Computed values

Calculations on a sheet of Mo2Se3Te [C2/m] (1 layer) with HSE06+D3 (remark: doubtful) yield an electron affinity of 3.89 eV.
Calculations on a (010) surface slab of ordered Mg0.5Hg0.5S (roughly 9 angstroms thick, using the ordered phase's crystallographic axes, outermost mercury atoms replaced by zinc) with LDA yield an electron affinity of 4.26 eV.
Calculations on a Ge atom occupying a Co lattice site in a sheet of CoAlCl6 (1 out of 4) with HISS (remark: doubtful: the run may have ended in a false, metastable or unconverged electronic or spin state) yield an electron affinity of 7.89 eV.
With r²SCAN, we obtain for a (11-20)-oriented CsTlTe surface [P3m1] (9.9 Å thick film) an electron affinity of 1.99 eV.
With r²SCAN, we obtain for a neutral Se vacancy in a sheet of WMoS3Se (36-atom cell) (remark: doubtful) an electron affinity of 4.81 eV.
With HSE, we obtain for N substituting for O (site 3 of 3) in a sheet of NpSeO5 (5% N) (remark: doubtful) an electron affinity of 5.35 eV.
Calculations on the (100) surface of RaSr2F6 [I4/mmm] (4.2 Å film) with r²SCAN+rVV10 yield an electron affinity of 0.80 eV.
Calculations on a (110)-oriented BiGaSe3 surface [P21/m] (13.9 Å thick film) with SOGGA yield an electron affinity of 4.59 eV.